First-principles data

With DFT-r2SCAN, we obtain for W at the Σ3 (112)[1-10] symmetric tilt grain boundary in fcc Ir (1.38 solute atoms per nm²) (remark: this method missed its lab check; the solute's site lies off the boundary plane) a segregation energy from its most stable site in bulk Ir (negative if bound) (most stable site) of 0.10 eV.